We ran PBEsol on a neutral Zn-on-Cd antisite defect (Zn_Cd) (site 2 of 2) in ZnCdS2 (Pmm2, No. 25) (24-site supercell, all Δμ = 0 relative to the elemental phases) and found that its formation energy is -0.38 eV.